Within PBEsol, tetragonal Ir₄PdAuZn₆ (space group I4/mmm) (+2% strain along the [001] axis, no transverse cell relaxation) (remark: without LO-TO splitting) is found to have a highest zone-center phonon frequency of 231 cm⁻¹.
rhombohedral KAuF₆ (space group R3̄) was studied in vdW-DF-C09 (remark: without LO-TO splitting), where its highest zone-center phonon frequency equals 589 cm⁻¹.
Within SevenNet-l3i5 (machine-learned potential), hexagonal CaCo₃B₂ (space group P6/mmm) (remark: without LO-TO splitting) is found to have a highest zone-center phonon frequency of 619 cm⁻¹.
Within PET-MAD-S 1.6 (machine-learned potential), cubic BaSrIn (space group F4̄3m) (remark: without LO-TO splitting) is found to have a highest zone-center phonon frequency of 93 cm⁻¹.
Within optB88-vdW, fluorite-type SrCl₂ (remark: without LO-TO splitting) is found to have a highest zone-center phonon frequency of 187 cm⁻¹.
rhombohedral BiAlO₃ (space group R3̄) was studied in HSE06+D3(BJ) (remark: without LO-TO splitting), where its highest zone-center phonon frequency equals 767 cm⁻¹.
Within SevenNet-0 (machine-learned potential), tetragonal Cu₆Zn₂N (space group P4/mmm) (remark: without LO-TO splitting) is found to have a highest zone-center phonon frequency of 531 cm⁻¹.
orthorhombic ScNbO₄ (space group Cmc2₁) ((001) plane strained biaxially by +0.8%) was studied in r2SCAN (remark: without LO-TO splitting), where its highest zone-center phonon frequency equals 948 cm⁻¹.